First-principles data

Crystal  System  Functional  Remark  Result
non-crystalline In–Ga–Zn oxide with [In]:[Ga]:[Zn] = 1:4:1  Ga atom (bonded to 4 O; 3.17 Å from the defect) at an O vacancy (charge 0; the missing O was bonded to 1 Ga and 2 Zn; nearest metals Zn at 1.5 Å, Ga at 1.7 Å, Zn at 1.9 Å, Ga at 3.2 Å and In at 3.6 Å)  LAK on r2SCAN geometries  such values missed their lab check; a learned potential made the glass; includes a lasting rearrangement of the glass  ⁷¹Ga C_Q 14.3 MHz
am-Ga<sub>2</sub>O<sub>3</sub>  Ga atom (bonded to 4 O; 2.96 Å from the defect) at interstitial H (charge +1; as a hydroxyl; nearest metals Ga at 2.4 Å, Ga at 2.5 Å, Ga at 2.7 Å, Ga at 3.0 Å and Ga at 3.5 Å)  r²SCAN  such values missed their lab check; a learned potential made the glass; includes a lasting rearrangement of the glass; the sign means little, as η is near 1  ⁷¹Ga C_Q 18.4 MHz; quadrupolar asymmetry parameter η<sub>Q</sub> 0.92
non-crystalline In–Ga–Zn oxide with [In]:[Ga]:[Zn] = 1:2:1  Ga atom (neighbours O at 1.87, 1.88 and 1.89 Å; H at 1.55 Å; nearest metal Zn at 2.80 Å; 1.55 Å from the defect) at an O vacancy holding one H (charge +1; as H on metal; the missing O was bonded to 1 In and 2 Ga; nearest metals Ga at 1.6 Å, Ga at 2.8 Å, In at 2.8 Å, In at 2.9 Å and Zn at 3.2 Å)  LAK on r2SCAN geometries  such values missed their lab check; a learned potential made the glass  ⁷¹Ga C_Q -28.1 MHz; quadrupolar asymmetry parameter η<sub>Q</sub> 0.52
amorphous In-Ga oxide (In:Ga = 1:5)  Ga atom (bonded to 5 O; to 4 O without the defect; 2.50 Å from the defect) at an O vacancy (charge +2; the missing O was bonded to 3 Ga; nearest metals Ga at 1.7 Å, Ga at 2.1 Å, Ga at 2.2 Å, Ga at 2.5 Å and Ga at 3.3 Å)  LAK on r2SCAN geometries  such values missed their lab check; a learned potential made the glass  ⁷¹Ga C_Q -10.4 MHz
amorphous Ga-Zn-O with Ga:Zn = 5:1  Ga atom (bonded to 4 O; 3.61 Å from the defect) at interstitial H (charge +1; as a hydroxyl; nearest metals Ga at 2.4 Å, Zn at 2.6 Å, Ga at 2.6 Å, Zn at 3.1 Å and Ga at 3.1 Å)  LAK on r2SCAN geometries  such values missed their lab check; a learned potential made the glass; includes a lasting rearrangement of the glass  ⁷¹Ga C_Q 12.9 MHz
non-crystalline In–Ga–Zn oxide with [In]:[Ga]:[Zn] = 2:3:1  Ga atom (bonded to 5 O; 2.76 Å from the defect) at an O vacancy (charge 0; the missing O was bonded to 2 In and 2 Ga; nearest metals Ga at 1.6 Å, In at 1.8 Å, In at 2.5 Å, Ga at 2.8 Å and Zn at 2.9 Å)  r²SCAN  such values missed their lab check; a learned potential made the glass  ⁷¹Ga C_Q 14.7 MHz; quadrupolar asymmetry parameter η<sub>Q</sub> 0.13
amorphous In-Ga-O with In:Ga = 1:2  Ga atom (bonded to 6 O; to 5 O without the defect; 2.91 Å from the defect) at interstitial H (charge -1; as a hydroxyl; nearest metals In at 2.5 Å, In at 2.5 Å, In at 2.5 Å, Ga at 2.9 Å and Ga at 3.1 Å)  LAK on r2SCAN geometries  such values missed their lab check; a learned potential made the glass; metals trap two of the electrons, and in HSE06 such forms are almost never as stable as charge +1; includes a lasting rearrangement of the glass; the sign means little, as η is near 1  ⁷¹Ga C_Q -12.6 MHz
amorphous Ga-Zn-O with Ga:Zn = 2:1  Ga atom (bonded to 4 O at 1.83 to 1.90 Å), quenched sample no. 4, free of defects  LAK on r2SCAN geometries  such values missed their lab check; a learned potential made the glass  ⁷¹Ga C_Q 19.2 MHz
amorphous In-Ga-O with In:Ga = 1:1  Ga atom (bonded to 5 O at 1.88 to 2.06 Å), quenched sample no. 8, free of defects  LAK on r2SCAN geometries  such values missed their lab check; a learned potential made the glass; the sign means little, as η is near 1  ⁷¹Ga C_Q -16.3 MHz